{"compound": "Rb2K2CsF5", "space_group": "No. 12", "system": "-2% uniaxial strain along [001]", "method": "r²SCAN+D3(BJ)-ATM", "total energy per atom referenced to zero strain [meV atom⁻¹]": 0.685, "uniaxial stress (tension positive) [GPa]": -0.495}
{"compound": "orthorhombic magnesium silicon nitride", "space_group": "No. 33", "system": "+1.6% biaxial strain in the (001) plane, other dimensions held", "method": "MS0", "total energy per atom referenced to zero strain [meV atom⁻¹]": 7.093, "average in-plane normal stress (+ tensile, − compressive) [GPa]": 7.169}